Calculated properties

We ran harmonic transition-state theory on rev-vdW-DF2 on the bond-breaking step MoBr4* → MoBr3* + Br* on nitrogen-precovered molybdenum (110), 8.0 N nm⁻² (cell cross-section 1.12 nm^2) (remark: this method missed its lab check on clean surfaces' barriers; an adsorbed state may be short-lived; the saddle has no imaginary mode on a rigid slab; the layer rearranges into a higher form than its reference, and a lower one may exist) and found that its log10 k_b (s⁻¹ per site, unit coverages) at 300 °C is 6.2.